Simulation summary

Crystal	System	Method	Mean Bader charge of Nd [e]	Mean Bader charge of Hf [e]	Mean Bader charge of O [e]
monoclinic (P21/c) HfO2 with Nd on 6.25% of the cation sites and compensating vacancies on 1.56% of the O sites	clamped to the polar phase's (001) plane at -2% biaxial strain, in its own lowest orientation, one quasi-random Hf30Nd2O63 cell	r2SCAN+rVV10	2.19	2.71	-1.36